When an isolated S⁰–As⁰ atom pair (spin treatment: unrestricted, state: lowest found) is calculated with scalar-relativistic CCSD(T) (remark: unlike r2SCAN's), the net unpaired electron count at an internuclear distance of 0.4 Å is 1 and the net unpaired electron count at an internuclear distance of 0.6 Å is 1. When an O atom (bonded to 1 In, 1 Ga and 1 Zn; 2.68 Å from the defect) at an O vacancy holding one H (charge -1; as H on metal; the missing O was bonded to 1 Ga and 2 Zn; nearest metals Zn at 1.6 Å, Zn at 1.9 Å, Ga at 2.0 Å, Zn at 2.9 Å and Ga at 3.3 Å) in amorphous 1:1:2 indium-gallium-zinc oxide is calculated with LAK on r2SCAN geometries (remark: such values missed their lab check; a learned potential made the glass; it may ionize in a larger cell; metals trap two of the electrons, and in HSE06 such forms are almost never as stable as charge +1), the C_Q(¹⁷O) is 4.65 MHz. When an orthorhombic (Pca2_1) Hf0.5Zr0.5O2(001) ferroelectric capacitor with W(110) electrodes at zero bias (8 cation planes thick, ordered alloy, bcc W strained to fit the film, abrupt single-domain model, polarization counted from cubic fluorite, with 1 O removed for each outermost cation at its top interface, polarized toward the top interface) is calculated with PBEsol on r2SCAN+rVV10 geometries (remark: not checked against measurements; includes any change in the interface's reconstruction), the relative formation energy ΔE_f (stoichiometric interface as zero, O2 reservoir at 0 K, uncorrected) is 4.60 eV per O removed. When an unsupported (100) film with a thickness of 0.5 nm, made of CuAl2 in I4/mcm, no. 140 (5 atomic planes, both surfaces truncated at the Al plane 1.09 Å above the next Al plane) is calculated with r2SCAN (remark: this method missed its lab check on elements' work functions), the workfunction ϕ is 4.69 eV.